Formula & Symmetry & Method & B p partial density of states at the Fermi level [per eV per atom of any kind] \\
\hline
BeB₁₂C₂ & R-3m & r²SCAN & 0.095 \\